Computed values

Within PBEsol, Si: the Si(001) surface with 1 B, 2 P and 1 H added, structure 42a4d7 is found to have an energy relative to the starting structure of -1.53 eV.